Calculated properties

the reaction Ni(CH3NC(CH3)NCH2)(Me-amd)* → Ni(Me-amd)* + CH3NC(CH3)NCH2* on Al-terminated NiAl(100), Me-amd: N,N'-dimethylacetamidinate / r2SCAN+rVV10//rev-vdW-DF2 (remark: this method puts whole depositions too far uphill) / Δ_rE for separately adsorbed species -0.49 eV
decomposition of surface-bound Ir(CH2CHCH2)(CO)3 to surface-bound Ir(CH2CHCH)(CO)3 and hydrogen adatom on Ir(111) / rev-vdW-DF2 (remark: this method puts whole depositions too far uphill; a bond is so stretched that an adsorbate may be little more than its pieces; a ligand is bound by another atom than usual) / Δ_rE for separately adsorbed species 0.03 eV
CH3CH2I(ads) → CH3CHI(ads) + H(ads) on Ru(0001) with 1.3 nm⁻² of preadsorbed 2,3-dimethylbutadiene, 1.59 nm² cell, dmbd: 2,3-dimethylbutadiene / optB88-vdW//rev-vdW-DF2 (remark: not checked against measurements) / Δ_rE for separately adsorbed species 1.67 eV
decomposition of surface-bound Al(CH3)Cl2 to surface-bound Al(CH3)Cl and chlorine adatom on Rh(100) / r2SCAN+rVV10//rev-vdW-DF2 (remark: this method puts whole depositions too far uphill) / Δ_rE for separately adsorbed species -0.51 eV
reaction Hf(MeCp)N* → Hf(MeCp)* + N* on Hf/N-terminated HfN(100) / RPBE//rev-vdW-DF2 (remark: this method puts whole depositions too far uphill) / Δ_rE for separately adsorbed species 2.04 eV
HCN(ads) → CH(ads) + N(ads) on Al/Cu-terminated η2-CuAl(001) in the b < c < a axis setting / RPBE//rev-vdW-DF2 (remark: not checked against measurements) / Δ_rE for separately adsorbed species 0.15 eV
C2H4* → CH2CH* + H* on θ-CuAl2(101) (Al/Cu-terminated) / optB88-vdW//rev-vdW-DF2 (remark: not checked against measurements) / Δ_rE for separately adsorbed species 0.01 eV
the reaction cyclo[CH(CH2CH3)CH2CH2CH2CH2]* → cyclo[C(CH2CH3)CH2CH2CH2CH2]* + H* on Al/Ru-terminated RuAl(110) / rev-vdW-DF2 (remark: not checked against measurements) / Δ_rE for separately adsorbed species 0.22 eV
α-cristobalite SiO2(101) surface with 4.9 single silanol groups/nm², reaction O-SiH(NMe2)2* + OH → O-SiH(NMe2)(OH)* + NMe2 (ligand's substitution by a radical; following O-H* + SiH(NMe2)3 → O-SiH(NMe2)2* + HNMe2; the grafted Si is bonded to one O of the surface), periodic cell with a 1.63 nm² cross section / HSE06-D3(BJ)//r2SCAN+rVV10 with a ωB97M-V cluster correction (remark: not checked against measurements) / reaction energy with reactants and products at infinite separation -1.43 eV / ΔE (separated reactants → adsorbed products, before desorption) -2.15 eV / desorption energy of the gas-phase product 0.73 eV